DFT results

Q: What does DFT-PBE give for ordered Mg0.2Zn0.8O (100) in No. 82 (t_film = 14.4 Å) (remark: doubtful: it includes the strain energy of another functional's geometry)?
A: The surface energy is 1.81 J/m2.

Q: What does DFT-PBE give for NbW (010) in No. 67 (t_film = 6.8 Å) (remark: doubtful: it includes the strain energy of another functional's geometry)?
A: The surface energy is 2.80 J/m2.

Q: What does PET-OMat-S (machine-learned potential) give for IrBi2 (010) in No. 14 (t_film = 3.4 Å)?
A: The surface energy is 0.64 J/m2.

Task: estimate the DFT-PBE result for a (010) slab of TiSi (titanium monosilicide) in No. 65 (t_film = 12.3 Å) (remark: doubtful: it includes the strain energy of another functional's geometry).
Answer: surface energy 1.11 J/m2

Task: estimate the MACE-MPA-0 (machine-learned potential) result for the (100) surface of GeSc2Te4 in I-4m2 (5.9 Å film).
Answer: surface energy 0.13 J/m2

Q: What does MACE-MPA-0 (machine-learned potential) give for TaNbAsP (010) in No. 44 (t_film = 6.9 Å)?
A: The surface energy is 2.17 J/m2.

Task: estimate the SCC-DFTB (tight binding) result for hcp metallic silver (0001) in No. 194 (t_film = 9.4 Å).
Answer: surface energy 1.09 J/m2
In the lab, Ag (Fm-3m) shows a mean surface energy of 1.14 J/m².

Task: estimate the DFT-r2SCAN result for a (010) slab of Al2CO (aluminium monoxycarbide) in No. 46 (t_film = 7.8 Å) (remark: doubtful: it includes the strain energy of another functional's geometry).
Answer: surface energy 1.46 J/m2

Q: What does PW91 give for ordered ZrSi0.5Ge0.5 (010) in No. 11 (t_film = 3.9 Å) (remark: doubtful: it includes the strain energy of another functional's geometry)?
A: The surface energy is 1.73 J/m2.

Q: What does DFT-PBE give for the (100) surface of Ni2MnGa in I4/mmm (3.7 Å film) (remark: doubtful: it includes the strain energy of another functional's geometry)?
A: The surface energy is 1.68 J/m2.

Task: estimate the DFT-PBE result for the (001) surface of PdNi in Pmmn (16.2 Å film).
Answer: surface energy 1.57 J/m2

Q: What does DFT-r2SCAN give for a (010) slab of shcherbinaite (divanadium pentoxide) (t_film = 11.7 Å)?
A: The surface energy is 0.77 J/m2.

Q: What does PET-OMat-S (machine-learned potential) give for PdNiSeTe (11-20) in No. 156 (t_film = 7.9 Å)?
A: The surface energy is 0.42 J/m2.

Task: estimate the PET-MAD-S 1.6+D3(BJ) (machine-learned potential) result for SrIn2P2 (11-20) in No. 194 (t_film = 4.1 Å).
Answer: surface energy 0.77 J/m2

Q: What does DFT-PBEsol give for MnFe5 (100) in No. 10 (t_film = 9.6 Å) (remark: doubtful)?
A: The surface energy is 3.13 J/m2.

Task: estimate the DFT-PBEsol result for In2AlSb2As (100) in No. 44 (t_film = 6.6 Å).
Answer: surface energy 0.53 J/m2